Calculated properties

Task: estimate the LDA on r2SCAN+rVV10 geometries result for the TiN/AlN/TiN stack in short circuit ((0001)-oriented wurtzite film, Ti-terminated (111) electrodes) (8 cation planes thick, rock-salt TiN strained to fit the film, abrupt single-domain model, with 2/3 N added for each outermost cation at its top interface, at the bottom electrode) (remark: the same calculation in r2SCAN+rVV10 missed its lab check; an electrode reconstructed; includes any change in the interface's bonding).
Answer: change in the electron barrier on polarization switching (pointing away from the electrode minus toward it) -0.27 eV

Q: What does r2SCAN+rVV10 give for the ligand transfer F* + Al(CH3)3 → CH3* + AlF(CH3)2, which hands CH3 to a top Al atom (originally bonded to 2 O and 2 F; already with 1 CH3 in place of as many F) on fluorine-passivated α-Al₂O₃(0001) with 10.2 fluorine atoms per nm² (1.37 nm^2 surface supercell) (remark: the saddle may be that of another motion; the starting surface has a lower form)?
A: The zero-point correction to the activation barrier (from the adsorbed state) is 0.01 eV and the zero-point correction to the transition-state energy (relative to the separated reactants) is 0.03 eV.

Task: estimate the RPBE result for a single Co atom adsorbed on a pseudomorphic Re bilayer on Ru(0001) (remark: not checked against measurements; the added element's arrangement is assumed).
Answer: hopping diffusion barrier in the easiest direction 0.266 eV

Q: What does ωB97M-V/SMD//B3LYP-D4 give for the aqueous cleavage of the Hf-N bond of HfF3-NHHf(OH)3 (a cluster model of the oxidised surface of a nitride of Hf) by water (3 further explicit waters, in pure water, hydrolysis) (remark: this method missed its lab check; the metal has fewer neighbors than in many solids, so may react far more easily than its film; the metal may hold too few waters; ωB97M-V's barriers on metals are below measured ones; forms with a further bridge, which can be much lower, were left out)?
A: The gas-phase electronic part of the Gibbs energy barrier at 25 °C is 71.6 kJ/mol, the continuum solvation part of the Gibbs energy barrier at 25 °C is 0.7 kJ/mol, the zero-point part of the Gibbs energy barrier at 25 °C is -7.8 kJ/mol, the thermal enthalpy part of the Gibbs energy barrier at 25 °C is 2.6 kJ/mol and the entropic (-TΔS) part of the Gibbs energy barrier at 25 °C is -6.9 kJ/mol.

Task: estimate the transition-state theory on HSE06-D3(BJ)//r2SCAN+rVV10 result for the reaction O-Mn(C5H5)* + NH3 → O-Mn(NH2)* + CpH (co-reactant's ligand exchange; following O-H* + MnCp2 → O-Mn(C5H5)* + CpH; the grafted Mn is bonded to one O and one OH of the surface) on α-cristobalite SiO₂(101) surface with a single-silanol density of 4.9 nm⁻² (periodic surface cell, 1.63 nm²) (remark: r2SCAN+rVV10 missed its lab check on barriers; the products lie above the transition state; the reference surface isn't in its lowest form).
Answer: log10 of the rate of crossing the barrier in s⁻¹ (from the gas at 1 Torr, per free site, 200 °C) -1.5, log10 of the rate of crossing the barrier in s⁻¹ (from the gas at 1 Torr, per free site, 300 °C) -0.9, log10 of the rate of crossing the barrier in s⁻¹ (from the gas at 1 Torr, per free site, 400 °C) -0.4, log10 of the rate constant of crossing the barrier in s⁻¹ (from the adsorbed state, 100 °C) -4.4, log10 of the rate constant of crossing the barrier in s⁻¹ (from the adsorbed state, 200 °C) -0.9 and log10 of the rate constant of crossing the barrier in s⁻¹ (from the adsorbed state, 300 °C) 1.4

Task: estimate the PBEsol on HSE06 geometries result for N on O's site next to W on In's site in InGaZnO4 (P2/m) (Ga and Zn ordered in rows, charge +1, spin 1/2, on the In site with 6 O at a mean 2.19 Å and the O site with 1 Ga and 3 In at a mean 2.15 Å, about Cs symmetry, nucleus: In with 6 O at 2.15 to 2.23 Å, 3.32 Å from the atom with the most spin, mean of 2 alike) (remark: sensitive to the k-mesh).
Answer: quadrupole coupling eQVzz/h of ¹¹⁵In 174 MHz and net spin on the atom (in its Voronoi cell) 0.032 electrons

Q: What does DD-r2SCAN give for Sn on Hf's site in HfSiO4 (I41/amd) (net spin 1 μB at charge -1 and 0 μB at charge -2) (remark: one charge is never the lowest (negative U); such values missed their lab check)?
A: The vertical emission energy if radiative (electron capture at charge -1) is 1.27 eV, the vertical photoionization energy (electron release from charge -2) is 4.04 eV, the vertical emission energy if radiative (hole capture at charge -2) is 4.55 eV and the vertical photoionization energy (hole release from charge -1) is 7.31 eV.

Q: What does G0W0@ωB97X-D3(BJ)//ωB97X-D3(BJ) give for gaseous LiMe (name: methyllithium)?
A: The binding energy of occupied level 1 (counted from the highest, with levels of like energy grouped) is 7.5 eV.

Task: estimate the result of a mean-field microkinetic model on RPBE//rev-vdW-DF2 (worse than guessing on published processes) for thermal ALD of NiSi on Ni/Si-terminated NiSi(010) (axes b < a < c) from NiCp(NO), then Si2H6 (doses: 10 Pa for 2 s then 100 Pa for 10 s, with 5 s purges) (remark: this model missed its lab check; growth from the precursor alone may be false; the model has no sink for the precursor's carbon, so any that stays limits growth; no growth of NiSi, with solid Si3N4 favoured; that may be false, as this functional puts deposition too far uphill).
Answer: net Ni growth per cycle (400 °C) 0.00 atoms/nm² and net Si growth per cycle (400 °C) 0.00 atoms/nm²

Q: What does ωB97X-D3(BJ) give for gaseous AsMe2(NEtMe) (name: (ethylmethylamino)dimethylarsine)?
A: The Hirshfeld charge on the As atom is 0.22 e, the least positive Hirshfeld charge on one methyl ligand is -0.06 e, the most positive Hirshfeld charge on one methyl ligand is -0.05 e and the Hirshfeld charge on the ethylmethylamido ligand is -0.11 e.

Task: estimate the HSE06 result for an O vacancy with added NH near the interface of SiO2 on the polar faces of GaN (interface 1, GaN (0001) (Ga face)/amorphous SiO₂, d = 0.7 Å into the SiO₂) (remark: one site in one model).
Answer: net spin moment (charge state 0) 0.00 μB

Task: estimate the r2SCAN+rVV10 result for isolated Sr atom on defective free-standing ML 1T-HfS₂ (one V_S, upper S sublayer) (at its adsorption site for approach from above).
Answer: Bader charge of Sr 1.48 e, shortest Sr-S distance 2.91 Å and shortest Sr-Hf distance 3.59 Å

Q: What does r²SCAN give for a Ga atom (bonded to 5 O; 3.93 Å from the defect) at an O vacancy holding one H (charge -1; as H on metal; the missing O was bonded to 1 In, 2 Ga and 1 Zn; nearest metals Zn at 2.1 Å, In at 2.2 Å, Ga at 2.2 Å, Ga at 2.8 Å and Zn at 3.1 Å) in amorphous In-Ga-Zn oxide (In:Ga:Zn = 1:4:1) (remark: not checked against measurements; a learned potential made the glass; it may ionize in a larger cell; metals trap two of the electrons, and in HSE06 such forms are almost never as stable as charge +1; without the cell's charged background, about 0.2 eV higher per unit of positive charge; with the core hole its sign may differ)?
A: The initial-state Ga 1s binding-energy shift (relative to its element's mean in the defect-free film) is -0.04 eV and the initial-state Ga 1s binding-energy shift (relative to the same atom without the defect) is -0.08 eV.

Q: What does G0W0@ωB97X-D3(BJ)//ωB97X-D3(BJ) give for gaseous SeI (name: selenium monoiodide) (remark: not checked against measurements)?
A: The binding energy of occupied level 1 (counted from the highest, with levels of like energy grouped) is 8.7 eV, the binding energy of occupied level 2 (counted from the highest, with levels of like energy grouped) is 9.0 eV, the binding energy of occupied level 3 (counted from the highest, with levels of like energy grouped) is 9.7 eV, the binding energy of occupied level 4 (counted from the highest, with levels of like energy grouped) is 10.7 eV, the binding energy of occupied level 5 (counted from the highest, with levels of like energy grouped) is 11.3 eV and the binding energy of occupied level 6 (counted from the highest, with levels of like energy grouped) is 11.9 eV.

Task: estimate the rev-vdW-DF2 result for the band of the antisymmetric C-H stretch of CH3 bonded to N (mixed with the C-H stretch of CH3 bonded to N; the 2nd highest in wavenumber of 3 such; 9 modes per cell) at the reacting site after the step Ti(NMe2)4 → Ti(NMe2)3* + NMe2* on bare iridium (111) substrate (supercell cross-section 1.0 nm²) (remark: such values missed their lab check in r2SCAN+rVV10; the product may have lower forms).
Answer: harmonic wavenumber (intensity-weighted mean) 2932 cm-1

Task: estimate the r2SCAN+rVV10 result for monoclinic (P21/c) Hf0.5Zr0.5O2 with Zn on 3.12% of the cation sites and compensating vacancies on 1.56% of the O sites (clamped to the polar phase's (001) plane at +2% biaxial strain, in its own lowest orientation, one quasi-random Zr16Hf15ZnO63 cell).
Answer: mean bond length of Zn 2.108 Å

Q: What does G0W0@ωB97X-D3(BJ)//ωB97X-D3(BJ) give for gaseous CoCp(C2H4)2 (name: (cyclopentadienyl)bis(ethylene)cobalt) (remark: not checked against measurements)?
A: The binding energy of occupied level 7 (counted from the highest, with levels of like energy grouped) is 9.7 eV, the binding energy of occupied level 8 (counted from the highest, with levels of like energy grouped) is 10.4 eV, the binding energy of occupied level 9 (counted from the highest, with levels of like energy grouped) is 12.0 eV, the binding energy of occupied level 10 (counted from the highest, with levels of like energy grouped) is 12.8 eV, the binding energy of occupied level 11 (counted from the highest, with levels of like energy grouped) is 13.2 eV and the binding energy of occupied level 12 (counted from the highest, with levels of like energy grouped) is 13.6 eV.

Task: estimate the r2SCAN+rVV10 result for Zr(NMe2)4 adsorbed on GaN(0001), with NH2 on three in four of the top Ga atoms and NH3 on the rest (non-dissociative adsorption, θ = 0.95 nm⁻²) (remark: not checked against measurements; the slab has an unscreened polarization field).
Answer: adsorption energy (negative if bound) -0.83 eV

Task: estimate the r2SCAN+rVV10 on rev-vdW-DF2 geometries result for an ordered monolayer of the phosphonic acid C12H24F3O3P (R-PO(OH)2 → RPO3H* + H*, R = 12,12,12-trifluorododecyl, H* on a surface anion) on bare (1̄11) surface of the monoclinic polymorph of ZrO₂ (remark: this kind of calculation missed its lab check; at one density or more, a proton has passed between the heads, so the equation gives their average form; at one density or more, protons moved, so the layer isn't quite the equation's product).
Answer: packing density with the lowest energy per molecule (out of 2.25 and 4.51) 2.25 molecules/nm²

Task: estimate the HSE06 on r2SCAN geometries result for an In atom (neighbours O at 2.07, 2.11 and 2.14 Å; nearest metal Ga at 3.01 Å; 2.21 Å from the defect) with the most spin in its sphere at an O vacancy holding one H (charge 0; as H on metal; the missing O was bonded to 2 In and 2 Ga; nearest metals Ga at 1.9 Å, Ga at 2.1 Å, In at 2.2 Å, In at 2.6 Å and Ga at 3.4 Å) in a-InGaO (In:Ga = 2:1) (remark: a learned potential made the glass; the structure isn't a minimum in HSE06; it may ionize in a larger cell; this form is never the stable one in HSE06).
Answer: net s spin on the atom (in its PAW sphere) 0.173 electrons, net p spin on the atom (in its PAW sphere) 0.071 electrons and net d spin on the atom (in its PAW sphere) 0.011 electrons

Task: estimate the HSE06 result for an In vacancy near the pseudomorphic In₀.₅Ga₀.₅As/InP(001) interface (2.2 Å deep in In₀.₅Ga₀.₅As, measured from interface 1, 4-fold coordinated by As) (remark: one site in one model; shallow levels aren't counted; the defect moves or rebonds away from this site).
Answer: stable charge across the gap of In0.5Ga0.5As 1 e

Task: estimate the r2SCAN molecular dynamics result for the recoil ejection of Hf from the surface of initially clean monoclinic HfO₂(1̄11) with 0.8 S per nm² substituted for O (kick along the outward normal to Hf, 5 Hf-O and 1 Hf-S bonds to the surface, 1.13 Å below the highest atom, 1.31 nm² cell at 0 K) (remark: not checked against measurements; it passes close to another atom; from the kinematics of one elastic head-on hit from behind, so not a sputtering threshold).
Answer: minimum He ion energy to give the threshold recoil 202 eV, minimum Ne ion energy to give the threshold recoil 47.4 eV, minimum Ar ion energy to give the threshold recoil 29.0 eV, minimum Kr ion energy to give the threshold recoil 19.9 eV, minimum Xe ion energy to give the threshold recoil 17.7 eV and minimum electron energy to give the threshold recoil 793 keV

Task: estimate the HSE06 result for a complex of the arsenic vacancy and a silicon atom occupying an arsenic lattice site in zinc-blende GaAs (lowest formation energy configuration for each q).
Answer: change in formation energy at a hydrostatic volume change of -1.5% (charge +2, Fermi level at the valence band top) 143 meV, change in formation energy at a hydrostatic volume change of +1.5% (charge +2, Fermi level at the valence band top) -146 meV, change in formation energy at -2% biaxial strain in the (001) plane in the most favourable orientation (charge +2, Fermi level at the valence band top) 308 meV, change in formation energy at +2% biaxial strain in the (001) plane in the most favourable orientation (charge +2, Fermi level at the valence band top) 6 meV, change in formation energy at -1% strain under uniaxial stress along [110] in the most favourable orientation (charge +2, Fermi level at the valence band top) 154 meV and change in formation energy at +1% strain under uniaxial stress along [110] in the most favourable orientation (charge +2, Fermi level at the valence band top) 4 meV

Q: What does RPBE//rev-vdW-DF2 give for OH adsorbed on Rh(211) precovered with 1.7 (Cp) per nm² (1.78 nm² cell) (remark: the same calculation in rev-vdW-DF2 missed its lab check on clean surfaces; the search may have missed a lower arrangement of the layer)?
A: The formation energy (against H2O(g) and H2(g)) is -0.15 eV.